We ran r2SCAN+rVV10 on antifluorite Rb2Te (Fm-3m) and found that its average volume per atom is 50.7 Å³/atom.

We ran the RPA on formation and cohesion (on r2SCAN's orbitals) on Li2HgSiO4 (I-42m) and found that its RPA cohesive energy is 4.36 eV/atom and its compound formation energy from RPA total energies is -2.17 eV/atom.

When Ca3HgBi2 (P-3m1) is calculated with r²SCAN, the net magnetic moment μ is 0.00 μB per atom.

When LaMnSi (P4/nmm) is calculated with PBEsol+DMFT at 600 K with a fixed double counting, the magnetic-ion contribution to the states at the poorer edge of the DMFT gap (0 if there is no gap or a wide band sets it) is 0.00 % and the mean persistent Mn moment (DMFT) is 3.19 μ_B.